First-principles data

GaNbTaC [#6]
functional: r2SCAN meta-GGA
DOS near EF (about ±0.2 eV): 0.335 states/eV per atom

Cd2SnS2Te [P-3m1]
functional: PET-OMAD-S (machine-learned potential)
compression modulus: 63 GPa

SnGa2Ir2 [#164]
functional: HSE06 hybrid DFT
DOS near EF (about ±0.2 eV): 0.354 states/eV per atom
G_Hill: 51.14 GPa
Hill-averaged Young's modulus: 139.7 GPa
C11: 248.2 GPa
C12: 121.9 GPa
C13: 134.4 GPa

cubic MoBaO3
functional: r2SCAN meta-GGA
compression modulus: 194 GPa